First-principles data

Within r²SCAN, an O atom (bonded to 4 In; 2.92 Å from the defect) at an O vacancy (charge +2; the missing O was bonded to 1 In, 1 Ga and 1 Zn; nearest metals In at 2.3 Å, Zn at 2.7 Å, Zn at 2.7 Å, Ga at 3.2 Å and Ga at 3.4 Å) in a-In–Ga–Zn–O with cation ratio In:Ga:Zn = 4:2:3 (remark: such values missed their lab check; a learned potential made the glass; includes a lasting rearrangement of the glass) is found to have a nuclear quadrupole coupling constant C_Q of ¹⁷O of 2.91 MHz and an EFG tensor asymmetry of 0.74.
Within PBE0-D3(BJ)//ωB97X-D3(BJ), the gas-phase dissociative electron attachment e⁻ + Ge(NH2)(dmamp) → Ge(NH2)⁻ + dmamp (dmamp: 1-dimethylamino-2-methyl-2-propoxo) (remark: not checked against measurements) is found to have a 0 K thermochemical limit for the reaction of 3.64 eV.
The H-Y pair (Hᵢ–Y_Ge) in alpha-quartz GeO₂ (charge state 0) was studied in r²SCAN (remark: such values missed their lab check), where its initial-state O 1s BE shift vs. pristine bulk (one atom, 3.9 Å from defect center) equals 0.01 eV, its Ge 2p core-electron binding energy shift ΔCEBE referenced to defect-free bulk (initial-state model, mean of 2 atoms at a distance of 4.1 Å from the defect centre) equals 0.15 eV, its initial-state Ge 2p BE shift vs. pristine bulk (one atom, 4.2 Å from defect center) equals -0.47 eV and its initial-state O 1s BE shift vs. pristine bulk (one atom, 4.2 Å from defect center) equals 0.25 eV.
Within r²SCAN+rVV10, the reaction Pb* + 2 F* + 2 PMe3(g) → Pb vacancy + PbF2(PMe3)2(g) at a top Pb atom (originally bonded to 7 F) on (111)-oriented β-PbF₂ surface (in-plane supercell area: 1.35 nm2) (remark: not checked against measurements; the vacancy's form may be peculiar to r2SCAN+rVV10) is found to have a total reaction energy per atom removed of 1.19 eV.
The band of the Si-O stretch of OH bonded to Si (2 modes per cell) at the reacting site before the step O-H* + (O)2Hf(NEtMe)2* → (O)3Hf(NEtMe)* + HNEtMe (earlier: Hf(NEtMe)4 binds at O-H and loses NEtMe as HNEtMe, then the grafted group loses NEtMe as HNEtMe to another O-H) on amorphous SiO2 with 4.1 OH per nm² (1.5 nm² cell) was studied in GGA-PBEsol (remark: one small patch, and a learned potential made the glass), where its average interatomic distance in the bonds that stretch equals 1.605 Å.
Within r²SCAN+rVV10//rev-vdW-DF2, SiH₂I adsorbed on silicon-terminated RhSi(011) with the MnP structure (lattice axes b < a < c) and a precoverage of 20.2 Rh per nm² (periodic surface cell of 1.58 square nanometres) (remark: the same calculation in rev-vdW-DF2 missed its lab check on clean surfaces; an adsorbed state may be short-lived) is found to have a formation energy taking SiH₄(g), HI(g) and H₂(g) as reference states of -4.31 eV and a ΔE_ads relative to the clean surface (positive = weaker adsorption) of -1.83 eV.
A Si atom (in Cl5Si2; bonded to 3 Cl and Si) of the adsorbed product of the step O-H* + Si2Cl6 → O-Si(SiCl3)Cl2* + HCl (SiCl3 = trichlorosilyl) on hydroxylated rutile-phase SnO₂(110) with 4.7 on-top OH and 4.7 bridging OH per square nanometre (θ = 0.78 nm⁻²) was studied in r²SCAN ΔSCF on r²SCAN+rVV10 geometries (remark: its lab check passed, but had no case like this; the product may have lower forms), where its binding energy E_b of the silicon 2p3/2 level with respect to the vacuum level of the surface without adsorbates (calibrated to one measured line) equals 107.95 eV.
As on Ga's site next to Sn on Ga's site in zinc-blende GaAs in F-43m (charge +1, atom: As with 3 As at 2.46 Å and 3 Ga at 3.09 Å, part of the defect) was studied in PBEsol ΔSCF on r²SCAN geometries (remark: such values missed their lab check; one k-point can split like atoms by about 0.3 eV), where its As 3d core-level binding energy shift from the defect-free crystal equals 0.98 eV.
1,3-dimethylimidazol-2-ylidene adsorbed on TiN(111), with a full layer of O in the places of the next N, and H on one O in three (coverage 1.08 per nm², reacted: C5H9N2 (with H from the surface, unbound)) was studied in r²SCAN+rVV10 (remark: an idealized termination), where its d_min(C_ads-H_surf) equals 1.07 Å.
Within r²SCAN molecular dynamics, the recoil ejection of GeH from the surface of Ge(100)-(2×1):H with one H per dimer Ge atom (8.04 eV center-of-mass recoil of GeH along the outward normal, with its Ge atom 1.45 Å below the highest atom and 3 Ge-Ge bonds to the substrate, cell area 1.28 nm², T = 0 K, one trajectory) is found to have a GeH displacement along the outward normal at t = 12.97 fs of 0.58 Å, a GeH displacement along the outward normal at t = 25.45 fs of 1.08 Å, a GeH displacement along the outward normal at t = 39.38 fs of 1.54 Å, a GeH displacement along the outward normal at t = 55.92 fs of 2.01 Å, a GeH displacement along the outward normal at t = 76 fs of 2.52 Å and a GeH displacement along the outward normal at t = 97.51 fs of 3.02 Å.
Substitutional F on the P site in zinc-blende BP in F-43m (spin-1/2 defect with net charge -1, F in an off-center position) was studied in PBEsol (partly with r²SCAN force constants) + T-matrix (remark: not checked against measurements; leaves out scattering by the defect's spin or reorientation; from a small supercell, whose images affect the defect strongly), where its lowest phonon resonance frequency (sharp or broad resonance) in the scattering phase shifts equals 4.3 THz.
Within PBEsol on rescaled r²SCAN geometries, one F atom captured by the Al monovacancy in titanium aluminum carbide (Ti₂AlC) in P6₃/mmc (fluorine with 3 Ti in its first coordination shell) (remark: not checked against measurements) is found to have an interstitial F–vacancy binding energy without zero-point correction (positive = attractive) of 1.68 eV and an energy released when the vacancy captures an interstitial F atom (positive if exothermic, with r²SCAN zero-point correction) of 1.66 eV.